DFT results

HSE06 ΔSCF on r2SCAN+rVV10 geometries gives a surface Al atom (bonded to 5 O, and to Cl of the adsorbate; 1.6 Å below the adsorbate-free surface's top heavy atom) beside reacted SiCl4 (split into Cl3Si (on O) and Cl (on Al)) on hydroxylated (11̄02)-oriented α-Al₂O₃ slab with 4.1 singly coordinated and 4.1 bridging OH groups per nm² (surface concentration Γ = 0.82 nm⁻²) (remark: its lab check passed, but had no case like this; other products may be lower) an E_B(Al 2p3/2) − E_B(substrate Al 2p3/2) of 0.32 eV.